(100)-oriented K2MnI5 surface [I4mm, No. 107], d_slab = 12.5 Å by GGA-PBEsol => EA 5.13 eV
ZrBrCl [P21/m, No. 11], two-dimensional (2D) nanosheet, 1-layer by r2SCAN+D3(BJ)-ATM => formation energy -1.78 eV per atom
(001)-oriented ZnSb2 surface [P21/c, No. 14], d_slab = 4.3 Å by r²SCAN => surface formation energy 0.45 J m⁻²
(010)-oriented CrPt5 surface [Cmmm, No. 65], d_slab = 5.8 Å by HISS => net magnetization 0.63 μB per atom